DFT results

With DFT (PBEsol), we obtain for a (110)-oriented surface of CdMgTe2 [Pmc21] (7.9 Å thick film) a computed smallest direct gap of 1.907 eV.

With HISS, we obtain for a (001)-oriented surface of Mg3SSe2 [Immm] (11.4 Å thick film) a computed smallest direct gap of 2.602 eV.

With GAM, we obtain for a (001)-oriented surface of SnTe4Y2 [C2/m] (20.3 Å thick film) a computed smallest direct gap of 0.599 eV.

Calculations on the (010) surface of Ag2CdSiSeTe3 [Cm] (8.8 Å film) with HISS+SOC yield a computed smallest direct gap of 1.830 eV.

With hybrid DFT (HSE06), we obtain for BaITe [Immm] a computed smallest direct gap of 1.991 eV.

With HSE12s+SOC, we obtain for a (010)-oriented surface of Cd2SeTe [Pmc21] (7.7 Å thick film) a computed smallest direct gap of 1.716 eV.

With optB88-vdW, we obtain for the (100) surface of ZnO [Pbca] (8.2 Å film) a computed smallest direct gap of 1.506 eV. Experiment gives bulk ZnO (wurtzite, P63mc) a band gap of 3.2 eV.

Calculations on the (010) surface of Cd2ZnSeTe2 [Cm] (4.4 Å film) with HSE03 yield a computed smallest direct gap of 2.708 eV.